Simulation summary

Calculations on RhPt2Ge4 (C2/m) with r²SCAN yield a ħω_p (intraband, unscreened) of 3.70 eV, a minimum Drude plasma frequency over polarization directions of 2.45 eV, a lowest plasmon energy of 19.43 eV, an absorptance averaged over the solar spectrum in the opaque limit of 45 %, a visible light transmission (VLT) through a 10 nm film of 23 % and an energy width ΔE of the hyperbolic window of 0.00 eV.